Calculated properties

MgPt3O6 (space group Cmmm) by HSE06+SOC → intrinsic a-axis conductivity per unit relaxation time (σa/τ) at T = 600 K 3e-05 ×10¹⁸ per Ω m s, intrinsic a-axis conductivity per unit relaxation time (σa/τ) at T = 900 K 0.0023 ×10¹⁸ per Ω m s, σbb/τ at zero doping and T = 600 K 5.8e-05 ×10¹⁸ per Ω m s, σbb/τ at zero doping and T = 900 K 0.0037 ×10¹⁸ per Ω m s, c-axis electrical conductivity per relaxation time σ/τ of the undoped material at 600 K 0.00063 ×10¹⁸ per Ω m s, c-axis electrical conductivity per relaxation time σ/τ of the undoped material at 900 K 0.053 ×10¹⁸ per Ω m s